H$_{2}$S on unpassivated, bare Re(0001) (coverage 0.95 per nm², intact) was studied in r²SCAN+rVV10 (remark: at best metastable, as a reacted form is lower in r2SCAN+rVV10), where its minimum S-Re distance between adsorbate S and surface Re equals 2.39 Å and its largest change in d(S–H) from the free to the adsorbed molecule equals 0.024 Å.